Q: What does strained cells' levels (r2SCAN, without spin-orbit coupling) give for GaGeO2N (No. 12) (temperature: 300, bands: hse06, carriers: electrons, doping: 19)?
A: The electrons' deformation potential is 9.0 eV.